vdW-DF-C09 gives HfZr2PtAu2Al3 in Amm2 (remark: doubtful: it includes the strain energy of another functional's geometry) a formation energy per atom of -0.79 eV/atom.